Within HISS, hafnium monosulfide [P6_3/mmc] is found to have a calculated bandgap energy of 0.0 eV.

Within r²SCAN, SnZn2AuLa [I4mm] is found to have a density of states within about 0.2 eV of the Fermi energy of 0.391 states/eV per atom.

Within GGA-PBEsol, InHf4GeN2 [P-6m2] is found to have an incompressibility of 167 GPa.

Ga5NPAs3 [Cm] was studied in GFN1-xTB (tight binding), where its shear modulus (VRH average) equals 34.67 GPa, its VRH-averaged elastic modulus E equals 87.98 GPa, its Poisson's ratio (Hill) equals 0.269, its calculated Vickers hardness (empirical relation) equals 5.234 GPa, its speed of sound (longitudinal, polycrystalline) equals 4.739 km s⁻¹ and its polycrystalline transverse sound velocity equals 2.664 km s⁻¹.

Within evGW0@r2SCAN, Al2Ga3AsSb4 [Imm2] (+0.75% strain applied along the [010] axis) is found to have a calculated min. direct gap of 1.158 eV.

RbVCl3 [P63/mmc] was studied in MACE-MPA-0 (machine-learned potential) (remark: not the ground state), where its maximum phonon frequency at Γ (simulation cell) equals 255.8 cm^-1.

Within r²SCAN, CuAg2AsTe4 [I-4] (+2% biaxial strain parallel to (110), zero out-of-plane strain) is found to have a mean NN distance of 2.647 Å, a shortest bond length from As to its first coordination sphere of 2.682 Å and a longest As–neighbour distance in the first coordination sphere of 2.691 Å.

Within PET-MAD-S 1.6 (machine-learned potential), AuTi4SiC2 [P-6m2] (remark: without LO-TO splitting) is found to have a highest phonon wavenumber at q = 0 (without LO–TO splitting) of 612 cm^-1.